Simulation summary

GGA-PBEsol run on HfTiTa₂N₄ (P2/m, #10) finished: volume = 10 Å³ per atom
GGA-PBE run on GeBiInTe₄, two-dimensional crystal, uniaxial strain of -1.2% parallel to the shortest primitive vector (remark: doubtful: the cells may differ in a second way, such as a distortion that only some of them made, so their differences needn't come from the stated change) finished: mean distance to the nearest neighbour = 2.940 Å, height between the outermost atoms = 11.08 Å, shortest distance from Ge to its first shell of neighbours = 2.842 Å, longest distance from Ge to its first shell of neighbours = 2.872 Å, transverse strain in the plane = 1.510 %
r2SCAN+D3(BJ) run on GaAlNSb (R3m, #160) finished: density of states within about 0.2 eV of the Fermi level = 0.374 states/eV per atom, mean Fermi velocity = 5.691 10⁵ m/s
RPBE run on HgZnSSe (P3m1, #156) finished: volume = 26 Å³ per atom
GGA-PBE run on NbMnAs5 (Pnma) finished: volume = 18 Å³ per atom
GGA-PBE run on Sn₃GeSi₂N₈ (Pm, #6), ε_biax = +1.6% in the (010) plane finished: volume = 14 Å³ per atom
HSEsol run on Sc₂In₂AlN₅ (Cm, #8) finished: calculated smallest direct gap = 3.101 eV
GGA-PBEsol run on InAl2N3 (Cc), -2.25% biaxial strain in the (001) plane finished: hole mass (harmonic mean over directions) = 0.794 m_e, energy relative to the unstrained cell = 15.16 meV/atom, mean in-plane stress, positive in tension = -9.193 GPa